GGA-PBEsol predicts that Ta2O5 (I4/mmm) has a total-energy difference E − E_Pmm2 of 117.3 meV/atom.